Computed values

With r²SCAN, we obtain for InBN2 (P-4m2) a directionally averaged hole effective mass (harmonic mean) of 0.345 m_0.
With r2SCAN+rVV10, we obtain for IrNiCuAl3 (P4mm) an E_f of -0.64 eV/atom.
Calculations on In4N3P (Pm) with HSE06 yield an E_f of 0.10 eV/atom.
Calculations on TaNb5N3 (Cm) with r²SCAN yield a volume of 13.4 Å^3/atom.
Calculations on Mg2HfZr7Zn2 (I4mm) with MACE-MPA-0 (machine-learned potential) (remark: without LO-TO splitting) yield a highest optical phonon frequency at Γ of 228 cm⁻¹.
Calculations on Cs2HgPbS4 (C2) with LAK yield a calculated band gap of 1.65 eV.
With SevenNet-l3i5 (machine-learned potential), we obtain for TlTaF6 (Fm-3m) a C11 of 30.58 GPa, a C12 of 7.13 GPa and a C44 of 0.06 GPa.
With LDA, we obtain for Mg6SSe5 (C2/m) (remark: doubtful) an electron effective mass of 0.29 m_0.